Within DFT-LDA, an atomically thin sheet of 2H-molybdenum ditelluride (3 layers) (remark: doubtful) is found to have a hole conductivity effective mass (directional harmonic mean) of 1.957 mₑ.
Hf2SiGeTe8 (space group Cm) was studied in rev-vdW-DF2 (remark: doubtful: the gap is so narrow that the bands may be inverted), where its hole conductivity effective mass (directional harmonic mean) equals 0.413 mₑ.
Within DFT-LDA, Al4As2PSb (space group Pm) is found to have a hole conductivity effective mass (directional harmonic mean) of 0.359 mₑ and an energy of mixing ΔE_mix (reference states: Al4As3Sb and Al4P3Sb, both in space group Pmm2) of 3.846 meV/atom.
Within DFT (PBE), HfGeSi2O8 (space group I-4m2) is found to have a hole conductivity effective mass (directional harmonic mean) of 2.142 mₑ and a highest Γ-point phonon frequency of the simulation cell of 1024 cm-1.